cubic Co6RhPd (Fm-3m, #225) / r2SCAN / formation energy: 0.03 eV/atom